Calculated properties

crystal  case  method  remark  result
Al(CH3)2BrCl* + TiBr3* ⟶ Ti(CH3)Br3* + Al(CH3)BrCl* step at the Al-terminated γ-TiAl (110) slab  -  harmonic transition-state theory on RPBE//rev-vdW-DF2  may include the slab's own magnetism; only an estimate, as no saddle converged; further bonds break past the saddle  log10 of the forward reaction rate per site in s⁻¹ at unit coverages and 200 °C -1.3; log10 of the forward reaction rate per site in s⁻¹ at unit coverages and 300 °C 0.9; log10 of the forward reaction rate per site in s⁻¹ at unit coverages and 400 °C 2.5
amorphous In-Ga-Zn oxide (In:Ga:Zn = 4:1:1)  O atom (bonded to 3 In and 1 Zn at 2.08 to 2.22 Å), defect-free, quenched sample 3  LAK on r²SCAN geometries  such values missed their lab check; a learned potential made the glass  ¹⁷O quadrupolar coupling constant C_Q -2.56 MHz